First-principles data

| Compound | Space group | Case | Method | Remark | Result |
|---|---|---|---|---|---|
| Rb3Tl2AgO2S | P-4m2 | - | DFT (PBEsol) | doubtful | reciprocal of the direction-averaged inverse hole effective mass 0.644 m₀ |
| Hf2SiGeO8 | I-4m2 | - | revTPSS | - | reciprocal of the direction-averaged inverse hole effective mass 2.680 m₀; enthalpy of mixing ΔH_mix from the I41/amd end members HfSiO4 and HfGeO4 6.837 meV per atom |
| BaSeS | No. 63 | - | r2SCAN+D3(BJ) | - | reciprocal of the direction-averaged inverse hole effective mass 0.654 m₀ |
| K3RbCdP2 | No. 160 | - | r2SCAN meta-GGA | - | reciprocal of the direction-averaged inverse hole effective mass 2.379 m₀; shear modulus (VRH average) 7.85 GPa; Young's modulus (Voigt–Reuss–Hill average) 20.44 GPa; enthalpy of mixing ΔH_mix from the R-3m end members Rb4CdP2 and K4CdP2 3.305 meV per atom; Poisson's ratio (Voigt–Reuss–Hill average) 0.302; longitudinal sound velocity vl (polycrystalline) 3.400 km s⁻¹ |
| Sr2CdPAs | No. 36 | - | DFT-LDA | - | reciprocal of the direction-averaged inverse hole effective mass 0.246 m₀ |
| ordered PbS0.5Se0.5 | No. 69 | - | HSE06 hybrid DFT | doubtful | reciprocal of the direction-averaged inverse hole effective mass 0.142 m₀ |
| Mg3Sn5O8 | No. 35 | 2D sheet, 1 layer | HLE17 | - | reciprocal of the direction-averaged inverse hole effective mass 3.358 m₀ |
| CdSrCa3O5 | No. 8 | - | DFT (PBEsol) | doubtful | reciprocal of the direction-averaged inverse hole effective mass 1.428 m₀ |
| Mg2AgGaSe4 | No. 121 | - | MS2 | doubtful | reciprocal of the direction-averaged inverse hole effective mass 1.919 m₀ |
| Y2Sc2Cu4O4TeSe3 | No. 107 | - | DFT (PBEsol) | doubtful | reciprocal of the direction-averaged inverse hole effective mass 0.464 m₀ |
| Cd8O2Se5S | P1 | - | r2SCAN meta-GGA | - | reciprocal of the direction-averaged inverse hole effective mass 0.281 m₀; enthalpy of mixing ΔH_mix from the Pmn21 end members Cd4OS3 and Cd4OSe3 0.584 meV per atom |
| Ca2Zn2S3O | Pmm2 | - | DFT (PBEsol) | - | reciprocal of the direction-averaged inverse hole effective mass 0.446 m₀ |
| CuCoS2 | No. 166 | - | r2SCAN+rVV10 | - | reciprocal of the direction-averaged inverse hole effective mass 0.912 m₀ |
| La3AuS6 | No. 2 | - | DFT (PBEsol) | doubtful | reciprocal of the direction-averaged inverse hole effective mass 0.927 m₀ |
| CuIrS2 | P21/m | - | PBEsol+U | doubtful | reciprocal of the direction-averaged inverse hole effective mass 0.796 m₀ |
| Hf2ZrS3Se3 | No. 146 | - | DFT-LDA | doubtful: the gap is so narrow that the bands may be inverted | reciprocal of the direction-averaged inverse hole effective mass 0.284 m₀ |
| InGa2P2Sb | No. 8 | - | DFT (PBEsol) | - | reciprocal of the direction-averaged inverse hole effective mass 0.090 m₀; shear modulus (VRH average) 37.36 GPa; Young's modulus (Voigt–Reuss–Hill average) 94.29 GPa; Poisson's ratio (Voigt–Reuss–Hill average) 0.262; calculated Vickers hardness (empirical relation) 5.641 GPa |
| Al5InAs6 | P31m | - | DFT (PBEsol) | - | reciprocal of the direction-averaged inverse hole effective mass 0.247 m₀; shear modulus (VRH average) 35.88 GPa; Young's modulus (Voigt–Reuss–Hill average) 91.82 GPa; enthalpy of mixing ΔH_mix from the P63mc end members InAs and AlAs 1.995 meV per atom; Poisson's ratio (Voigt–Reuss–Hill average) 0.279; calculated Vickers hardness (empirical relation) 5.418 GPa |
| MgHfO3 (magnesium hafnate) | No. 148 | - | SCAN | doubtful | reciprocal of the direction-averaged inverse hole effective mass 2.098 m₀ |
| Cu3AlIn2Se6 | No. 5 | - | HSE06+D3(BJ) | - | reciprocal of the direction-averaged inverse hole effective mass 0.335 m₀; enthalpy of mixing ΔH_mix from the P-4m2 end members CuAlSe2 and CuInSe2 -8.217 meV per atom |
| Ag2N2C2SO | Pm | - | HSE12 | - | reciprocal of the direction-averaged inverse hole effective mass 0.786 m₀ |
| Sb6S4Te5 | No. 8 | - | HSE06+D3(BJ) | doubtful: the result may have an error that comes from the set-up or the analysis | reciprocal of the direction-averaged inverse hole effective mass 0.239 m₀ |
| MgGa2Se3Te | No. 5 | - | TASK | - | reciprocal of the direction-averaged inverse hole effective mass 0.504 m₀ |
| BaAl2Se4 | No. 66 | - | DFT (PBEsol) | doubtful: two programs disagree under PBEsol | reciprocal of the direction-averaged inverse hole effective mass 0.813 m₀ |
| InGaSe3 | No. 12 | 2D sheet, 2 layers | PBEsol+D3(BJ) | doubtful | reciprocal of the direction-averaged inverse hole effective mass 2.021 m₀ |
| Cd6Se5Te | No. 157 | - | r2SCAN meta-GGA | - | reciprocal of the direction-averaged inverse hole effective mass 0.265 m₀ |
| AuCuSeS3 | No. 11 | - | r2SCAN meta-GGA | - | reciprocal of the direction-averaged inverse hole effective mass 1.125 m₀ |
| Lu3Sb3TeO12 | No. 1 | - | rev-vdW-DF2 | - | reciprocal of the direction-averaged inverse hole effective mass 1.905 m₀; enthalpy of mixing ΔH_mix from the R-3 end members Sb6TeO12 and Lu6TeO12 30.08 meV per atom |
| SnGeS3 | No. 14 | - | r2SCAN+rVV10 | - | reciprocal of the direction-averaged inverse hole effective mass 0.690 m₀ |
| ordered In0.5Al0.5Se | No. 15 | - | DFT-LDA | - | reciprocal of the direction-averaged inverse hole effective mass 0.453 m₀ |
| MgGeN2 | I-42d | - | revTPSS | - | reciprocal of the direction-averaged inverse hole effective mass 0.531 m₀ |
| Hg2SO4 | P2/c | - | DFT (PBEsol) | - | reciprocal of the direction-averaged inverse hole effective mass 0.495 m₀ |